Calculated properties

When YPd2AgGa2 [P-3m1] is calculated with LDA, the density of states within about 0.2 eV of the Fermi level is 0.446 states/eV per atom.

When La2LuSnN [P4/mmm] is calculated with GGA-PBEsol, the volume is 23.9 Å³/atom.

We ran r2SCAN+D4 on MgHg4STe4 [I-4m2] (+0.75% biaxial strain in the (001) plane) and found that its volume is 32.8 Å³/atom.

When RbTlIn2Cl4 [P2/m] (+3.6% biaxial strain in the (010) plane, other dimensions held) is calculated with DD-RSH-CAM, the theoretical smallest direct gap is 4.141 eV.

When In2PdNi [P4/mmm] (+4.5% shear strain between [001] and [100]) is calculated with LDA (remark: without LO-TO splitting), the highest zone-center phonon is 211 cm-1.

We ran r²SCAN on CeOsSi3 [I4mm] and found that its volume is 17.6 Å³/atom.

We ran PET-OMat-S (machine-learned potential) on GeSi2 [P-3m1] and found that its mean lattice thermal conductivity at 300 K is 65.04 W/(m K), its lattice thermal conductivity across the c axis at 300 K is 72.12 W/(m K), its lattice thermal conductivity along the c axis at 300 K is 50.89 W/(m K) and its mean lattice thermal conductivity at 300 K with a single isotope of each element is 74.61 W/(m K).

We ran SevenNet-l3i5 (machine-learned potential) on YScAg2Ge2 [P3m1] and found that its lowest optical phonon at the zone centre (negative if imaginary) is 73.53 cm⁻¹.

When Cd3Zn2Se2Te3 [Imm2] (+2% (010) biaxial strain) is calculated with HSE12+SOC, the theoretical smallest direct gap is 1.366 eV, the energy relative to the unstrained cell is 6.062 meV/atom and the mean in-plane stress, positive in tension is 1.610 GPa.

When Zr2GaSb3 [P-4m2] is calculated with SevenNet-0 (machine-learned potential), the lowest optical phonon at the zone centre (negative if imaginary) is 39.97 cm⁻¹.

When Ga4PSb3 [R3m] (on the lattice of Ga4PAs3) is calculated with EV93, the density of states within about 0.2 eV of the Fermi level is 0.023 states/eV per atom.

When TiIrGe [P-6m2] is calculated with PBEsol+DMFT, the largest lasting moment of a d shell in the paramagnet is 0.208 μB, the largest instantaneous moment of a d shell is 1.616 μB and the mass enhancement of the quasiparticles is 1.163.